* hexagonal ordered InSe₀.₇₅S₀.₂₅ in P6₃mc: HSE06 + SOC undoped Seebeck coefficient α at 600 K (scattering rate ∝ DOS) -1008 μV K⁻¹
* tetragonal Ni2 Pt1 Ta2 in P4/mbm: DFT-r2SCAN tantalum electric field gradient (EFG) asymmetry parameter 0.76
* bismuth ferrite (11-20) (R3c) on a sodium sulfide (110) (Fm-3m) substrate: r2SCAN+rVV10 work of separation (WoS) 0.83 J/m², interface dipole 0.67 eV
* tetragonal Au1 Mo1 V14 in P4/mmm: DFT-r2SCAN Vzz at the Au nucleus 1.94 ×10²¹ V/m², gold electric field gradient (EFG) asymmetry parameter 0.67
* tetragonal Ir2 Pd1 Ta1 in P4/mmm, 193Ir nuclear gamma resonance (NGR) spectrum: DFT-r2SCAN quadrupole splitting (QS) at the Ir site 1.46 mm/s, Vzz at the Ir nucleus 9.46 ×10²¹ V/m², iridium electric field gradient (EFG) asymmetry parameter 0.05
* monoclinic O3 W1 in P2₁/c, O vacancy, crystallographic site 4e at (0.25, 0.18, 0.49), synthesis conditions most favoring the defect: r2SCAN with HSE06 band edges (remark: further charges may be stable) formation energy in the +1 charge state with the Fermi level at the valence band maximum -1.06 eV, formation energy in the 0 charge state with the Fermi level at the valence band maximum 2.01 eV
* Nb2NiSe2S4 in C2/m: r2SCAN + SOC (remark: The undoped crystal's own electrons and holes change the coefficient by 10 μV/K or more up to 10²¹ per cm³ at 300 K, up to 10²¹ at 600 K and up to 10²¹ at 900 K, and the second set's often at heavier doping and lower temperature too. Those values, of which some even have their sign reversed, hang on the overlap, and on giving electrons and holes the same relaxation time. r2SCAN can close a real gap. HSE06 gives these bands no gap) Seebeck coefficient α without doping (third most conductive axis, T = 300 K) 7 μV K⁻¹, Seebeck coefficient α without doping (third most conductive axis, T = 600 K) -12 μV K⁻¹, Seebeck coefficient α without doping (third most conductive axis, T = 900 K) -29 μV K⁻¹
* V4Mo3Fe in P4/mmm: r2SCAN + SOC magnetocrystalline anisotropy constant -0.17 MJ/m³, magneto-crystalline anisotropy energy E_MCA -0.040 meV per magnetic atom